Calculated properties

O-doped Σ7 (321)[-111] symmetric tilt grain boundary of bcc Mo, 1.08 solute atoms per nm² / GGA-PBEsol (remark: the same calculation in r2SCAN missed its lab check) / segregation energy from its most stable site in bulk Mo (negative if bound) (most stable site): -2.36 eV